DFT results

## Y2CoGa2 [C2/m]
GGA-PBEsol results
average distance between Ga and its 3 nearest neighbours: 2.541 angstrom

## AlGa5N5P [P1]
HSE results
average distance between Ga and its 3 nearest neighbours: 1.980 angstrom